Simulation summary

HSE06 gives O vacancy with added H near the amorphous Hf₀.₅Zr₀.₅O₂/amorphous SiO₂ interface (1.2 Å into the a-Hf₀.₅Zr₀.₅O₂ from interface 1) (remark: one site in one model; not checked against measurements) a binding energy (positive if bound) relative to interstitial H 4.5 Å into the amorphous Hf0.5Zr0.5O2 (Fermi level at the CBM of amorphous Hf0.5Zr0.5O2) of -1.37 eV. PBEsol on HSE06 geometries predicts that Al_{Sn}–Sb_{Sn} in tetragonal rutile stannic oxide (charge +1, spin 1/2, about C1 symmetry, nucleus: Al with 6 O at 1.85 to 2.12 Å, part of the defect, 2.12 Å from the atom with the most spin) (remark: the isotropic part lacks core polarization) has an isotropic ²⁷Al hyperfine coupling a of -12.2 MHz and an axial ²⁷Al hyperfine coupling b (A∥ = a + 2b) of 0.37 MHz. RPBE + transition-state theory with a kT/h prefactor gives an Ga3≡N• dangling bond near the SiO₂/polar Al₀.₂₅Ga₀.₇₅N interfaces (0.9 Å into the Al0.25Ga0.75N from interface 2, the N face, (000-1), of Al0.25Ga0.75N against SiO2, total charge 0, reaction: N-H + H′2 → N-H′ + HH′) (remark: one path at one site in one model; not checked against measurements) a log10 of the zero-point-corrected forward rate per second (at 125 °C) of -20.9, a log10 of the zero-point-corrected forward rate per second (at 400 °C) of -6.9, a log10 of the zero-point-corrected reverse rate per second (at 125 °C) of -20.9 and a log10 of the zero-point-corrected reverse rate per second (at 400 °C) of -6.9. transition-state theory on r2SCAN+rVV10 gives one Ne atom in glassy ZrSiO₄ (at one cell's bottleneck, in a ring of 2 Zr, 4 Si and 6 O atoms, centred 1.61 Å from the nearest atom of the undisturbed glass, closest contact Ne to O 2.32 Å) (remark: not checked against measurements; a learned potential made the glass; uncertain by an order of magnitude or more; a real film may be far more permeable) a log10 of the permeability in mol/(m s Pa) (that cell's, dilute gas, 25 °C) of -34.8, a log10 of the permeability in mol/(m s Pa) (that cell's, dilute gas, 200 °C) of -27.1, a log10 of the permeability in mol/(m s Pa) (that cell's, dilute gas, 400 °C) of -23.1 and a log10 of the permeability in mol/(m s Pa) (that cell's, dilute gas, 900 °C) of -19.2. optB88-vdW//rev-vdW-DF2 gives N₂* cracking to 2 atomic N* on a Ti₅Si₃(0001) slab with an Si/Ti mixed termination (remark: not checked against measurements; the program warned about an electronic state; an adsorbed atom has sunk below the surface) a reaction energy (each species adsorbed separately) of -6.31 eV. r²SCAN predicts that an O atom (bonded to 1 Ga and 2 Zn; 3.89 Å from the defect) at an O vacancy (charge 0; the missing O was bonded to 1 In, 1 Ga and 1 Zn; nearest metals In at 2.3 Å, Zn at 2.3 Å, Ga at 2.6 Å, Ga at 2.6 Å and Zn at 3.2 Å) in non-crystalline In–Ga–Zn oxide with [In]:[Ga]:[Zn] = 1:4:1 (remark: not checked against measurements; a learned potential made the glass; it may ionize in a larger cell; includes a lasting rearrangement of the glass; with the core hole its sign may differ) has an initial-state O 1s binding-energy shift (relative to its element's mean in the defect-free film) of -0.26 eV and an initial-state O 1s binding-energy shift (relative to the same atom without the defect) of 0.12 eV. harmonic transition-state theory on rev-vdW-DF2 predicts that the reaction Cu(acac)2* → Cu(acac)* + acac* on Al-terminated θ-CuAl2(001) (acac: acetylacetonate) (remark: this method missed its lab check on barriers; the surface itself rearranges; the saddle has no imaginary mode on a rigid slab; it probably has a faster way to split; an earlier saddle may be higher) has a log10 of the forward rate constant in s⁻¹ (200 °C) of 8.3, a log10 of the forward rate constant in s⁻¹ (300 °C) of 9.1 and a log10 of the forward rate constant in s⁻¹ (400 °C) of 9.7. r2SCAN+rVV10 gives SiHMe3 adsorbed on bare hexagonal La2O3(0001) (coverage 0.83 per nm², reacted: split into SiC3H9 (on O) and H (on La), 1 Si-H bond opened) (remark: not checked against measurements; other products may be lower) a reactive adsorption energy from the gas (negative if exothermic) of -0.78 eV. LAK on r2SCAN geometries gives an O atom (bonded to 1 In and 4 Zn; to 4 Zn without the defect; 3.81 Å from the defect) at an O vacancy holding one H (charge -1; as H on metal; the missing O was bonded to 2 In and 2 Zn; nearest metals Zn at 1.8 Å, In at 2.3 Å, In at 2.4 Å, Zn at 2.7 Å and Zn at 3.6 Å) in amorphous In-Zn-O with In:Zn = 1:5 (remark: such values missed their lab check; a learned potential made the glass; it may ionize in a larger cell; metals trap two of the electrons, and in HSE06 such forms are almost never as stable as charge +1) a quadrupole coupling C_Q of ¹⁷O of 2.68 MHz. PBEsol gives a free-standing [0001] nanowire (d = 1.34 nm) of cobalt (Co) [P6₃/mmc] (54 atoms in one repeat length) (remark: this method missed its lab check on elements' work functions) a work function of 4.61 eV. r²SCAN gives Al_{Ga}–Ca_{Ga} in hexagonal gallium(III) nitride (defect charge of -1) (remark: such values missed their lab check) an initial-state N 1s binding-energy shift from the perfect crystal (one atom 3.5 Å from the defect's centre) of -0.18 eV and an initial-state N 1s binding-energy shift from the perfect crystal (one atom 3.7 Å from the defect's centre) of -1.39 eV. PBEsol on HSE06 geometries gives Y_{Ge} in α-quartz germania [P3₁21] (charge +2, spin 3/2, about C1 symmetry, nucleus: Ge with 4 O at 1.74 to 1.79 Å, 1.79 Å from the atom with the most spin) (remark: a lower, rearranged state exists; a state with opposed spins is lower; the ground state is unsure; the isotropic part lacks core polarization) an isotropic ⁷³Ge hyperfine coupling a of 9.45 MHz and an axial ⁷³Ge hyperfine coupling b (A∥ = a + 2b) of 0.10 MHz.